Simulation summary

AgCrHfS<sub>4</sub> (P2) was studied in r2SCAN, where its theoretical bandgap energy equals 1.3 eV.

Within r2SCAN, CrAgAu<sub>6</sub> (P4/mmm) is found to have a size of the spin moment per chromium atom with spin-orbit interaction included of 3.84 μ_B and a net spin magnetisation including spin-orbit coupling of 4.39 μB per formula unit.

Within r2SCAN, Mo<sub>2</sub>RuSi (Immm) is found to have an orbital-resolved DOS at E<sub>F</sub> for Mo 4d (eV⁻¹ per Mo atom) of 0.61, an orbital-resolved DOS at E<sub>F</sub> for Ru 4d (eV⁻¹ per Ru atom) of 0.54 and an orbital-resolved DOS at E<sub>F</sub> for Si 3p (eV⁻¹ per Si atom) of 0.11.

Within HSE06, MgV<sub>2</sub>(PO<sub>4</sub>)<sub>2</sub> (C2/c) is found to have a theoretical bandgap energy of 3.2 eV.